First-principles data

| compound | system | method | remark | ΔE_ads, reactive, from the gas phase (exothermic < 0) [eV] |
|---|---|---|---|---|
| Cl2 adsorbed on Si(100)-(2×1), with one H on each dimer atom | coverage 0.85 per nm², reacted: split into 2 × Cl (on Si), 1 Cl-Cl bond opened | rev-vdW-DF2//r2SCAN+rVV10 | not checked against measurements; other products may be lower | -3.39 |
| butanal adsorbed on amorphous SiO2 with 2.1 OSiMe3 and 2.1 OH per nm² | coverage 0.69 per nm², reacted: C5H11O (with CH3 from the surface, on Si) | r2SCAN+rVV10 | not checked against measurements; one small patch, and a learned potential made the glass; the surface is metastable, as it has a lower form; other products may be lower | -1.93 |
| AlMe3 adsorbed on bare monoclinic HfO2(001) | coverage 0.95 per nm², reacted: split into AlC2H6 (on Hf and O) and CH3 (on Hf), 1 Al-C bond opened | r2SCAN+rVV10 | not checked against measurements; counts from the monomer, though the vapour can be largely dimers; the surface is metastable, as it has a lower form; other products may be lower | -3.77 |
| H2S adsorbed on bare Ge(111), with adatoms and rest atoms (2×2) | coverage 0.60 per nm², reacted: split into SH (on Ge) and H (on Ge), 1 S-H bond opened | RPBE-D3//r2SCAN+rVV10 | the same calculation in r2SCAN+rVV10 missed its lab check; other products may be lower | -1.46 |
| Hf(NMe2)4 adsorbed on Si0.5Ge0.5(100), with OH on each dimer's Si and H on its Ge, on alternate sides of the row | coverage 0.82 per nm², reacted: HfC8H25N4 (with H from the surface, on O) | rev-vdW-DF2//r2SCAN+rVV10 | not checked against measurements; one random arrangement of the alloy; other products may be lower | -2.24 |
| H2Se adsorbed on bare α-Al2O3(0001) | coverage 0.73 per nm², reacted: split into SeH (on Al) and H (on O), 1 Se-H bond opened | HSE06-D3//r2SCAN+rVV10 | not checked against measurements; other products may be lower | -1.80 |